Simulation summary

1. monoclinic HfO2, C_O-H_i pair, on the O site with 4 Hf neighbours at a mean 2.20 Å, net spin 1 μB at charge -2 and 0 μB at charge -3: HISS (remark: one charge is never the lowest (negative U); the pair isn't bound at some charges; the host also self-traps holes; such values missed their lab check) vertical emission energy for recombination of a valence band hole with the defect in charge state -3 2.83 eV, vertical excitation energy from the VBM to the defect level, initial charge state -2 4.91 eV